Computed values

Compound; Symmetry; System; Functional; Remark; Total spin moment m_s of the cell [μB]; Largest single-site spin moment (m_max) [μB]
ilmenite ZnSnO3; -; Sc atom occupying a Sn lattice site (Sc_Sn), 25% Sc-doped; r2SCAN+rVV10; -; 1; 0.111
F6 Ga1 Tl1; R-3; Ge atom occupying a Tl lattice site (Ge_Tl), 1-in-4 replacement; PBEsol; doubtful; 0.383; 0.029
ordered In0.4Ga0.6As0.2Sb0.8; Cm; neutral missing Ga atom (V_Ga) (site 3 of 3), 30-site supercell; PBEsol; doubtful: the moment doesn't fit the electron count, so bands are partly filled on this k-mesh; 0.556; 0.070
TiGa6AlAs8; P1; middle pair; PBEsol; doubtful: the moment doesn't fit the electron count, so bands are partly filled on this k-mesh; 1.688; 0.680